Calculated properties

GGA-PBEsol run on HfZr₂CN₂ in P3m1 (remark: doubtful: it includes the strain energy of another functional's geometry) finished: E_f = -1.7 eV per atom
PBEsol+D3(BJ) run on CuSnO₂ in P4/nmm (remark: doubtful: it includes the strain energy of another functional's geometry) finished: E_f = -0.9 eV per atom
PET-MAD-S 1.6+D3(BJ) (machine-learned potential) run on AlGa₃TlAs₅ in R3m finished: E_f = -0.3 eV per atom
rev-vdW-DF2 run on TiPtS2Se2 in P3m1 finished: E_f = -0.8 eV per atom
PBE+U run on CoInSr₃O₆ in R3̄c finished: E_f = -2.5 eV per atom
LDA run on fresnoite (TiBa₂Si₂O₈) finished: E_f = -3.4 eV per atom
SevenNet-l3i5 (machine-learned potential) run on ZrLi₄S₃O in Cmc2₁ finished: E_f = -1.6 eV per atom
LDA run on Al₃PSb₂ in I4̄m2 finished: E_f = -0.2 eV per atom
AM05 run on AgInO in P4/mmm finished: E_f = -0.2 eV per atom
SevenNet-l3i5 (machine-learned potential) run on AlBiO₃ in P6₃/mmc finished: E_f = -1.9 eV per atom
SevenNet-l3i5 (machine-learned potential) run on Mn₂MgTe₃ in P3̄m1 finished: E_f = -0.3 eV per atom
LDA run on Sn2Si3C4Ge in Cm (remark: doubtful: it includes the strain energy of another functional's geometry) finished: E_f = 0.5 eV per atom
GGA-PBE run on Ni₂CrTb₂Tm in Pnma finished: E_f = -0.2 eV per atom
MACE-MPA-0 (machine-learned potential) run on BiIn₃Ni₈ in P6̄m2 finished: E_f = 0.0 eV per atom
RPBE run on VMo₂Ti₂N₅ in I4mm (remark: doubtful: it includes the strain energy of another functional's geometry) finished: E_f = -0.7 eV per atom
r²SCAN run on VSiC2 in P63mc (remark: doubtful: it includes the strain energy of another functional's geometry) finished: E_f = 0.0 eV per atom
LDA run on Zn₃HgSeSTe₂ in Cm finished: E_f = -0.4 eV per atom
MACE-MPA-0+D3(BJ) (machine-learned potential) run on Zn₅Mg₃O₈ in Pm finished: E_f = -2.1 eV per atom
MACE-MPA-0 (machine-learned potential) run on Zr₃Hf₂O₁₀ in C2/m finished: E_f = -3.5 eV per atom
PET-OMAD-S (machine-learned potential) run on LiGeSi in R3m finished: E_f = -0.1 eV per atom
MACE-MPA-0 (machine-learned potential) run on AlB₃P₄ in Imm2 (remark: doubtful: it includes the strain energy of another functional's geometry) finished: E_f = 0.2 eV per atom
PET-OMat-S (machine-learned potential) run on Mn2NiAu in P4/mmm finished: E_f = 0.0 eV per atom
MACE-MPA-0 (machine-learned potential) run on Ga₃BSb₄ in R3m finished: E_f = 0.1 eV per atom
LDA run on SiGa in I4̄m2 (remark: doubtful: it includes the strain energy of another functional's geometry) finished: E_f = 0.2 eV per atom